one-shot HSE06 on r2SCAN+rVV10 orbitals and geometries gives a free-standing (111) film of 3 cation layers cut from polar orthorhombic (Pca21) HfO2 (polar axis c, with 4 H2O taken up on each face and 1 × (H⁺ taken off on the positive face and H⁺ added on the negative face) per 45 Å² cell) (remark: not checked against measurements) a surface formation energy (mean of both faces, relative to the crystal and free H2O at 0 K) of -0.2 J/m², an E_form from bulk monoclinic P21/c and free molecular H2O at 0 K of -24.5 meV per cation, a bulk energy of the parent phase with respect to monoclinic P21/c bulk of 71.9 meV per cation and a total adsorption energy E_ads of H2O per cell, referenced to the clean film (negative = exothermic) of -8.388 eV.
r2SCAN meta-GGA gives polar orthorhombic (Pca21) HfO2 with Ti on 18.8% of the cation sites (stress-free, one quasi-random Hf26Ti6O64 cell, uniform polarization reversal through the tetragonal structure) (remark: the same calculation in r2SCAN+rVV10 missed its lab check; the tetragonal structure is distorted; real films switch at far lower fields) an ideal coercive field from the steepest point of the switching energy profile, forward of 17.1 MV/cm and an intrinsic coercive field for backward switching, from the steepest slope of the energy path of 15.0 MV/cm.